First-principles data

Calculations on Sn4Te4SeS (space group P2/m) with PET-MAD-S 1.6 (machine-learned potential) (remark: doubtful: it includes the strain energy of another functional's geometry) yield an E_mix (ref. Sn2Te2Se and Sn2Te2S, both R-3m) of 1.852 meV per atom.